| crystal | functional | remark | result | observed |
|---|---|---|---|---|
| Ge/GaAs₀.₃₇₅P₀.₄₃₇₅Sb₀.₁₈₇₅ interface, strained to Ge (110) | HSE06+SOC | - | barrier height for holes going from Ge to GaAs₀.₃₇₅P₀.₄₃₇₅Sb₀.₁₈₇₅ 0.515 eV; calculated Eg(Ge) 0.716 eV; calculated Eg(GaAs₀.₃₇₅P₀.₄₃₇₅Sb₀.₁₈₇₅) 1.474 eV | - |
| Ga₀.₁₂₅Al₀.₈₇₅N/Ga₀.₈₇₅Al₀.₁₂₅N interface, strained to AlN (0001) | HSE06+SOC | this method failed a lab check: barrier for holes | barrier height for holes going from Ga0.125Al0.875N to Ga0.875Al0.125N -0.723 eV | - |
| β-Al0.5Ga1.5O3/β-AlIn0.25Ga0.75O3 on β-Al1.25Ga0.75O3(001) | a dielectric-dependent hybrid+SOC | this method failed a lab check: barrier for holes | barrier height for holes going from β-Al₀.₅Ga₁.₅O₃ to β-AlIn₀.₂₅Ga₀.₇₅O₃ 0.105 eV | - |
| Ag0.5Na0.5NbO3/SrTi0.25Sn0.75O3 interface, strained to SrTi0.25Sn0.75O3 (001) | a dielectric-dependent hybrid+SOC | - | barrier height for holes going from Ag0.5Na0.5NbO3 to SrTi0.25Sn0.75O3 0.930 eV; calculated Eg(Na₀.₅Ag₀.₅NbO₃) 2.533 eV; calculated Eg(SrSn₀.₇₅Ti₀.₂₅O₃) 5.160 eV | - |
| BiSc₀.₂₅Al₀.₇₅O₃/AgTaO₃ interface, strained to SrTiO₃ (001) | a dielectric-dependent hybrid+SOC | - | barrier height for holes going from BiSc0.25Al0.75O3 to AgTaO3 0.133 eV; calculated Eg(BiAl₀.₇₅Sc₀.₂₅O₃) 2.890 eV; calculated Eg(AgTaO₃) 3.285 eV | - |
| Sn₀.₀₆₂₅Ge₀.₉₃₇₅/In₀.₃₇₅Al₀.₆₂₅P₀.₈₁₂₅Sb₀.₁₈₇₅ interface, strained to GaAs (110) | HSE06+SOC | - | barrier height for holes going from Sn0.0625Ge0.9375 to In0.375Al0.625P0.8125Sb0.1875 0.943 eV; calculated Eg(Ge₀.₉₃₇₅Sn₀.₀₆₂₅) 0.483 eV; calculated Eg(In₀.₃₇₅Al₀.₆₂₅P₀.₈₁₂₅Sb₀.₁₈₇₅) 1.529 eV | - |
| Sr0.5Pb0.5HfO3/PbSnO3 on Sr0.5Ca0.5Hf0.75Sn0.25O3(001) | a dielectric-dependent hybrid+SOC | - | barrier height for holes going from Sr₀.₅Pb₀.₅HfO₃ to PbSnO₃ 0.317 eV; calculated Eg(Sr₀.₅Pb₀.₅HfO₃) 4.126 eV; calculated Eg(PbSnO₃) 3.043 eV | - |
| GaN/AlN interface, strained to Al₀.₄₃₇₅Ga₀.₅₆₂₅N (101̄0) | HSE06+SOC | this method failed a lab check: barrier for holes | barrier height for holes going from GaN to AlN 0.885 eV | the interface of GaN with AlN (wurtzite): valence band offset = 0.57 eV (in size, film, AlN grown on GaN, strained) |